Ba2SnTe3 (P-1), P_Te center (5-fold site), on 1 of 18 sublattice sites by MACE-MPA-0 (machine-learned potential) => substitutional energy 1.32 eV
Mo2GaC MAX phase, Sb_Mo center, on 1 of 16 sublattice sites by r2SCAN+SOC (remark: doubtful: it includes the strain energy of another functional's geometry) => substitutional energy 4.07 eV
SrLa2Ag (P4mm), Y substituting for Sr, 1 in 8 by PBEsol => substitutional energy 0.10 eV
Mg9In2Sn (P4/mmm), Ag_Mg center (site 1 of 4), on 1 of 36 sublattice sites by PET-OMat-S (machine-learned potential) => substitutional energy -0.10 eV
TaZn2Al5 (C2/m), vanadium atom occupying a Ta lattice site, on 1 of 4 sublattice sites by r2SCAN => substitutional energy 0.17 eV
chalcopyrite ZnGeSb2 (I-42d), Sn_Sb center, on 1 of 16 sublattice sites by r2SCAN => substitutional energy 0.55 eV
ordered AlP0.5As0.5 (C222), Te_As center (site 1 of 2), on 1 of 12 sublattice sites by r2SCAN (remark: doubtful) => substitutional energy 1.29 eV
silicon dioxide (P6322), Br_O center (site 1 of 2), on 1 of 24 sublattice sites by PBEsol => substitutional energy 5.46 eV